Q: What does TASK on r2SCAN geometries give for SnO2 (P42/mnm) doped on the O site at an atomic ratio S/(S+O) of 3.12% (1.7×10²¹ cm⁻³) (periodic array of neutral dopants, at the undoped r2SCAN lattice, site symmetry m, no spin-orbit coupling) (remark: not checked against measurements; another form is close in energy, and other methods may prefer it)?
A: The dopant-induced CB edge shift (host-core reference) is 0.146 eV, the spectral weight PKm(k) of the conduction band edge state is 96 % and the percentage contribution of sulfur to the conduction band minimum (CBM) is 2.3 %.

Q: What does LAK on r2SCAN geometries give for SiC (polytype 3C, space group F-43m, dopant Sb, C-site dopant occupancy 3.7%, concentration 1.8×10²¹ cm⁻³) (periodically repeated neutral dopants, lattice constants fixed at the undoped r2SCAN values, no SOC) (remark: not checked against measurements)?
A: The dopant-induced CB edge shift (host-core reference) is -0.276 eV, the spectral weight PKm(k) of the conduction band edge state is 92 % and the percentage contribution of antimony to the conduction band minimum (CBM) is 5.6 %.

Q: What does TASK on r2SCAN geometries give for heavily bismuth-doped 3C-SiC (F-43m) with 1.56% carbon-site substitution (7.6×10²⁰ cm⁻³) (periodically repeated neutral dopants, lattice constants fixed at the undoped r2SCAN values, no SOC) (remark: not checked against measurements)?
A: The dopant-induced CB edge shift (host-core reference) is -0.108 eV, the spectral weight PKm(k) of the conduction band edge state is 97 % and the percentage contribution of bismuth to the conduction band minimum (CBM) is 2.0 %.

Q: What does LAK on r2SCAN+rVV10 geometries give for the 2H polytype of WSe2 (P63/mmc) with nitrogen replacing 6.25% of the selenium (2.0×10²¹ dopant atoms per cm³) (layered bulk crystal, periodic neutral dopants, pristine r2SCAN+rVV10 cell, no SOC) (remark: not checked against measurements; its carriers are neither clearly free nor bound)?
A: The dopant-induced CB edge shift (host-core reference) is 0.157 eV, the spectral weight PKm(k) of the conduction band edge state is 84 % and the percentage contribution of nitrogen to the conduction band minimum (CBM) is 0.6 %.

Task: estimate the TASK on r2SCAN geometries result for SiC (polytype 3C, space group F-43m, dopant N, Si-site dopant occupancy 3.12%, concentration 1.5×10²¹ cm⁻³) (non-SOC calculation, ordered array of charge-neutral dopants, undoped r2SCAN cell parameters, dopant point group 3m) (remark: not checked against measurements).
Answer: dopant-induced CB edge shift (host-core reference) 0.119 eV, spectral weight PKm(k) of the conduction band edge state 85 %, percentage contribution of nitrogen to the conduction band minimum (CBM) 2.8 % and spin splitting at the bottom of the conduction band (E_minority − E_majority) -0.056 eV

Q: What does LAK on r2SCAN geometries give for 3C-SiC (F-43m) with Ge on 3.7% of the C sites (1.8×10²¹ cm⁻³) (periodic array of neutral dopants, at the undoped r2SCAN lattice, no spin-orbit coupling) (remark: not checked against measurements)?
A: The dopant-induced CB edge shift (host-core reference) is -0.052 eV, the spectral weight PKm(k) of the conduction band edge state is 97 % and the percentage contribution of germanium to the conduction band minimum (CBM) is 3.3 %.

Q: What does DFT (r2SCAN) give for SiC (polytype 3C, space group F-43m, dopant Sn, C-site dopant occupancy 3.12%, concentration 1.5×10²¹ cm⁻³) (periodically repeated neutral dopants, lattice constants fixed at the undoped r2SCAN values, no SOC) (remark: not checked against measurements)?
A: The dopant-induced CB edge shift (host-core reference) is -0.022 eV, the spectral weight PKm(k) of the conduction band edge state is 95 % and the percentage contribution of tin to the conduction band minimum (CBM) is 3.6 %.

Task: estimate the LAK on r2SCAN+rVV10 geometries result for hexagonal 2H-MoSe2 (P63/mmc) with Se sites 2.08% occupied by N (6.7×10²⁰ dopants/cm³) (layered bulk crystal, periodic neutral dopants, pristine r2SCAN+rVV10 cell, no SOC) (remark: not checked against measurements; its carriers are neither clearly free nor bound).
Answer: dopant-induced CB edge shift (host-core reference) 0.062 eV, spectral weight PKm(k) of the conduction band edge state 92 %, percentage contribution of nitrogen to the conduction band minimum (CBM) 0.3 % and spin splitting at the bottom of the conduction band (E_minority − E_majority) 0.020 eV

Q: What does DFT (r2SCAN) give for R3m InGaZnO4 with 2.78% of the O atoms replaced by Se (1.4×10²¹ cm⁻³) (crystal with Ga and Zn in separate layers, periodic array of neutral dopants, site beside 1 Ga and 3 Zn, at the undoped r2SCAN lattice, site symmetry m, no spin-orbit coupling) (remark: not checked against measurements; another form is close in energy, and other methods may prefer it)?
A: The dopant-induced CB edge shift (host-core reference) is 0.082 eV, the spectral weight PKm(k) of the conduction band edge state is 96 % and the percentage contribution of selenium to the conduction band minimum (CBM) is 1.3 %.

Q: What does LAK on r2SCAN geometries give for R3m InGaZnO4 with 25% of the Zn atoms replaced by La (3.1×10²¹ cm⁻³) (crystalline, separate Ga and Zn layers, periodic dopants (q = 0), undoped r2SCAN cell, w/o SOC) (remark: not checked against measurements)?
A: The dopant-induced CB edge shift (host-core reference) is 0.084 eV, the spectral weight PKm(k) of the conduction band edge state is 87 % and the percentage contribution of lanthanum to the conduction band minimum (CBM) is 2.3 %.

Q: What does LAK on r2SCAN geometries give for heavily germanium-doped 3C-SiC (F-43m) with 0.926% carbon-site substitution (4.5×10²⁰ cm⁻³) (periodically repeated neutral dopants, lattice constants fixed at the undoped r2SCAN values, no SOC) (remark: not checked against measurements)?
A: The dopant-induced CB edge shift (host-core reference) is -0.014 eV, the spectral weight PKm(k) of the conduction band edge state is 99 % and the percentage contribution of germanium to the conduction band minimum (CBM) is 0.8 %.

Q: What does HSE06 on r2SCAN geometries give for InGaZnO4 (R3m) with Ti on 25% of the Zn sites (3.1×10²¹ cm⁻³) (crystal with Ga and Zn in separate layers, periodic array of neutral dopants, at the undoped r2SCAN lattice, no spin-orbit coupling) (remark: not checked against measurements; dopant states pin the Fermi level, so the carrier count is an estimate)?
A: The dopant-induced CB edge shift (host-core reference) is -0.253 eV, the spectral weight PKm(k) of the conduction band edge state is 97 %, the percentage contribution of titanium to the conduction band minimum (CBM) is 1.1 % and the spin splitting at the bottom of the conduction band (E_minority − E_majority) is 0.014 eV.

Q: What does LAK on r2SCAN geometries give for ZnO (P63mc) with Se on 6.25% of the O sites (2.6×10²¹ cm⁻³) (periodic array of neutral dopants, at the undoped r2SCAN lattice, no spin-orbit coupling) (remark: not checked against measurements)?
A: The dopant-induced CB edge shift (host-core reference) is 0.195 eV, the spectral weight PKm(k) of the conduction band edge state is 91 % and the percentage contribution of selenium to the conduction band minimum (CBM) is 2.3 %.

Q: What does HSE06 on r2SCAN geometries give for R3m InGaZnO4 with 25% of the Zn atoms replaced by Nb (3.1×10²¹ cm⁻³) (crystalline, separate Ga and Zn layers, periodic dopants (q = 0), undoped r2SCAN cell, w/o SOC) (remark: not checked against measurements)?
A: The dopant-induced CB edge shift (host-core reference) is -0.283 eV, the spectral weight PKm(k) of the conduction band edge state is 96 %, the percentage contribution of niobium to the conduction band minimum (CBM) is 1.2 % and the spin splitting at the bottom of the conduction band (E_minority − E_majority) is 0.094 eV.

Task: estimate the DFT (r2SCAN) result for R3m InGaZnO4 with 6.25% of the O atoms replaced by Se (3.1×10²¹ cm⁻³) (crystal with Ga and Zn in separate layers, periodic array of neutral dopants, site beside 1 Ga and 3 Zn, at the undoped r2SCAN lattice, site symmetry 3m, no spin-orbit coupling) (remark: not checked against measurements; another form is close in energy, and other methods may prefer it).
Answer: dopant-induced CB edge shift (host-core reference) 0.144 eV, spectral weight PKm(k) of the conduction band edge state 92 % and percentage contribution of selenium to the conduction band minimum (CBM) 2.6 %

Q: What does TASK on r2SCAN geometries give for hexagonal GaN (P63mc) with Si substituting for 2.78% of the N atoms (1.2×10²¹ cm⁻³) (periodically repeated neutral dopants, lattice constants fixed at the undoped r2SCAN values, no SOC) (remark: not checked against measurements)?
A: The dopant-induced CB edge shift (host-core reference) is 0.112 eV, the spectral weight PKm(k) of the conduction band edge state is 93 %, the percentage contribution of silicon to the conduction band minimum (CBM) is 0.8 % and the spin splitting at the bottom of the conduction band (E_minority − E_majority) is 0.018 eV.